First-principles data

PBEsol gives Hf3GeSi4O16 (P1) (remark: doubtful: the cell and its end members may not have kept one structure) a formation energy referenced to the P21 phases of HfSiO4 and GeSiO4 of -11.65 meV/atom.